Computed values

| formula | space group | system | method | remark | result |
|---|---|---|---|---|---|
| orthorhombic ZnBiCl | Cmcm | - | DFT (LDA) | - | density of states within about 0.2 eV of the Fermi level 0.024 states/eV per atom; shear modulus (Hill average) 16.48 GPa; Young's modulus (Hill average) 42.86 GPa; Poisson's ratio (Hill average) 0.300 |
| hexagonal YNiSb | P6$_3$/mmc | - | DFT (LDA) | doubtful: the k-mesh, or the interpolation on it, may be too coarse | density of states within about 0.2 eV of the Fermi level 0.404 states/eV per atom |
| rhombohedral Mg$_4$Rh$_3$Ir | R$\bar{3}$m | - | DFT (LDA) | - | density of states within about 0.2 eV of the Fermi level 0.760 states/eV per atom |
| hexagonal Ti$_4$AuGaC$_2$ | P$\bar{6}$m2 | - | HISS | doubtful: the average over energy may be far from the value at the Fermi level itself, and can even change the other way | density of states within about 0.2 eV of the Fermi level 0.453 states/eV per atom |
| hexagonal SrZnSi | P6$_3$/mmc | - | DFT (LDA) | - | density of states within about 0.2 eV of the Fermi level 0.261 states/eV per atom |
| cubic TiPdPtGa | F$\bar{4}$3m | in the TiPdNiGa lattice | DFT-HSE06 | - | density of states within about 0.2 eV of the Fermi level 0.539 states/eV per atom; mean Fermi velocity 4.348 10⁵ m/s |
| chalcopyrite CuTlTe$_2$ | - | in the CuInTe$_2$ lattice | DFT (LDA) | - | density of states within about 0.2 eV of the Fermi level 0.090 states/eV per atom |
| monoclinic HgSn$_2$ZnTe$_4$ | C2/m | - | DFT-HSE06 | - | density of states within about 0.2 eV of the Fermi level 0.333 states/eV per atom |
| Zr6GaZn | P-6m2 | - | DFT-r2SCAN | - | density of states within about 0.2 eV of the Fermi level 1.002 states/eV per atom |
| tetragonal NbGe$_2$ | I4/mmm | - | DFT (LDA) | - | density of states within about 0.2 eV of the Fermi level 0.305 states/eV per atom; mean Fermi velocity 6.961 10⁵ m/s |
| trigonal NbPt$_2$SSe$_5$ | P3m1 | - | r²SCAN+rVV10 | - | density of states within about 0.2 eV of the Fermi level 0.276 states/eV per atom |
| orthorhombic CdSn$_4$Se$_4$Te | Imm2 | in the CdZn$_4$Se$_4$Te lattice | DFT-HSE06 | - | density of states within about 0.2 eV of the Fermi level 0.349 states/eV per atom |
| trigonal CaCo$_2$O$_6$ | P$\bar{3}$1m | +1.5% uniaxial strain parallel to [11$\bar{2}$0] | DFT-HSE06 | doubtful: the cells may be in different spin or electronic states, so their differences needn't come from the stated change | density of states within about 0.2 eV of the Fermi level 0.106 states/eV per atom; largest spin moment on one atom 0.913 μB; energy relative to the unstrained cell -0.208 meV/atom; uniaxial stress, positive in tension 2.481 GPa |
| CdPtNiZn | I-4m2 | - | AM05 | - | density of states within about 0.2 eV of the Fermi level 0.331 states/eV per atom; mean Fermi velocity 7.816 10⁵ m/s |
| tetragonal CaMgIn | P4/nmm | P = 2 GPa | rMS-RPBEl | doubtful | density of states within about 0.2 eV of the Fermi level 0.423 states/eV per atom |
| Hf₂ReS₃Te₃ | #156 | - | rVV10 | - | density of states within about 0.2 eV of the Fermi level 0.476 states/eV per atom; shear modulus (Hill average) 18.73 GPa; Young's modulus (Hill average) 47.62 GPa; elastic constant C11 93.39 GPa; elastic constant C12 26.51 GPa; elastic constant C13 14.00 GPa |
| TiAgZn2 | Fm-3m | - | DFT (LDA) | - | density of states within about 0.2 eV of the Fermi level 0.593 states/eV per atom; mean Fermi velocity 3.458 10⁵ m/s |
| tetragonal TiVZn$_4$ | P4/mmm | - | rev-vdW-DF2 | - | density of states within about 0.2 eV of the Fermi level 0.635 states/eV per atom |
| tetragonal ZnSnBi$_2$ | I$\bar{4}$2d | +1.5% uniaxial strain parallel to [001] | DFT-r2SCAN | - | density of states within about 0.2 eV of the Fermi level 0.058 states/eV per atom; energy relative to the unstrained cell 0.880 meV/atom; uniaxial stress, positive in tension 0.551 GPa |
| MgLu3O | Pm-3m | on the lattice of MgLa3O | DFT-HSE06 | - | density of states within about 0.2 eV of the Fermi level 0.648 states/eV per atom |
| rhombohedral BaNi$_3$ | R$\bar{3}$m | - | DFT (LDA) | - | density of states within about 0.2 eV of the Fermi level 0.918 states/eV per atom; mean Fermi velocity 2.763 10⁵ m/s |
| hexagonal Y$_2$Pt$_2$Te | P$\bar{6}$m2 | - | r²SCAN+rVV10 | - | density of states within about 0.2 eV of the Fermi level 1.130 states/eV per atom |
| Ca2Cu2AsSb | P-6m2 | +1.2% biaxial strain in the (10-10) plane | DFT-PBEsol | - | density of states within about 0.2 eV of the Fermi level 0.197 states/eV per atom; energy relative to the unstrained cell 2.234 meV/atom; mean in-plane stress, positive in tension 1.389 GPa |
| Mg2CoSn | P63/mmc | -1% uniaxial strain along [11-20] | r²SCAN+rVV10 | - | density of states within about 0.2 eV of the Fermi level 0.538 states/eV per atom; energy relative to the unstrained cell 0.668 meV/atom; uniaxial stress, positive in tension -1.296 GPa |
| NbRhCo2 | P4/mmm | - | DFT (LDA) | - | density of states within about 0.2 eV of the Fermi level 0.928 states/eV per atom; mean Fermi velocity 3.032 10⁵ m/s; Drude plasma energy (mean over directions) 4.831 eV; Drude plasma energy (in the basal plane) 4.754 eV; Drude plasma energy (along c) 4.981 eV; resistivity times mean free path, ρλ (mean over directions) 8.792 10⁻¹⁶ Ω m² |
| CoNi2Al3 | P4/mmm | - | WC | - | density of states within about 0.2 eV of the Fermi level 0.480 states/eV per atom |
| rhombohedral Pb$_3$Si$_5$ | R3m | - | DFT (LDA) | - | density of states within about 0.2 eV of the Fermi level 0.055 states/eV per atom |
| orthorhombic Pt$_5$Pd | Cmmm | +4.5% shear, axes [001] and [100] | MS0 | - | density of states within about 0.2 eV of the Fermi level 1.575 states/eV per atom; energy relative to the unstrained cell 6.764 meV/atom; shear stress 3.511 GPa |
| tetragonal RuNi$_4$Al$_5$ | P4/mmm | - | WC | - | density of states within about 0.2 eV of the Fermi level 0.459 states/eV per atom |
| monoclinic Ag$_2$Al | P2$_1$/m | - | DFT (LDA) | - | density of states within about 0.2 eV of the Fermi level 0.246 states/eV per atom |
| ZrSeTe | P-3m1 | - | LDA+SOC | - | density of states within about 0.2 eV of the Fermi level 0.270 states/eV per atom |
| tetragonal Ca$_2$AuMg | P4/mmm | - | OFR2 | - | density of states within about 0.2 eV of the Fermi level 0.794 states/eV per atom; mean Fermi velocity 4.906 10⁵ m/s |